Calculated properties

Calculations on gaseous InMe(OSiH3) (name: methyl(siloxo)indium) with binary-encounter-Bethe (BEB) theory on G0W0 levels//ωB97X-D3(BJ) (remark: not checked against measurements) yield a total electron-impact ionization cross section at 50 eV of 13.1 Å², a total electron-impact ionization cross section at 70 eV of 13.8 Å², a total electron-impact ionization cross section at 100 eV of 13.5 Å², a total electron-impact ionization cross section at 200 eV of 10.8 Å², a total electron-impact ionization cross section at 500 eV of 6.48 Å² and a total electron-impact ionization cross section at 1000 eV of 3.97 Å².